When Mo4Si2CN (space group P-3m1, no. 164) is calculated with DFT (PBEsol), the V/N is 12.4 A^3/atom.

We ran DFT (PBEsol) on AlWC2 (space group P3m1, no. 156) and found that its V/N is 12.5 A^3/atom.

When Y6C3Se2S (space group C2/m) (+1.5% biaxial strain in the (001) plane) is calculated with r2SCAN+D3(BJ)-ATM, the V/N is 20.1 A^3/atom.

When ordered Mg0.2Cd0.8S0.6Te0.4 (space group I-4m2, no. 119) is calculated with vdW-DF3-opt1, the V/N is 28.4 A^3/atom.

When AuPt5 (space group P4/mmm, no. 123) (-2.4% biaxial strain in the (001) plane) is calculated with DFT (PBEsol), the V/N is 15.1 A^3/atom.

When Zn2CdSe2Te (space group Cmc21, no. 36) is calculated with PET-OMAD-S+D3(BJ) (machine-learned potential), the V/N is 25.0 A^3/atom.

We ran DFT (PBEsol) on ordered In0.25Al0.25Ga0.5P0.25Sb0.75 (space group Cm, no. 8) and found that its V/N is 27.7 A^3/atom.

When POF (space group P21, no. 4) is calculated with rVV10, the V/N is 15.9 A^3/atom.

We ran HSE06 hybrid DFT on ordered SnSe0.5S1.5 (space group R-3m, no. 166) and found that its V/N is 24.5 A^3/atom.

We ran DFT-LDA on ZrNa2RbKS3Se (space group Cm, no. 8) (remark: doubtful: the cells may differ in a second way, such as a distortion that only some of them made, so their differences needn't come from the stated change) and found that its V/N is 32.7 A^3/atom.

When Cu3AsTe2Se2 (space group C2, no. 5) (+3% uniaxial strain along [001]) is calculated with HSE06 hybrid DFT, the V/N is 24.2 A^3/atom.

When ordered Cd0.4Zn0.6Te (space group I-4m2, no. 119) is calculated with r2SCAN meta-GGA, the V/N is 31.1 A^3/atom.

When ordered Ca2MgTe2.5S0.5 (space group C2/m, no. 12) is calculated with HSE06 hybrid DFT, the V/N is 29.0 A^3/atom.

When In5Li (space group P4/mmm, no. 123) is calculated with MS-B86bl, the V/N is 24.2 A^3/atom.

We ran r2SCAN+rVV10 on Zn6SSe4Te (space group P3m1) and found that its V/N is 22.8 A^3/atom.

We ran HSE06 hybrid DFT on ordered Mg1.75Zn0.25Ge (space group P-43m, no. 215) and found that its V/N is 21.2 A^3/atom.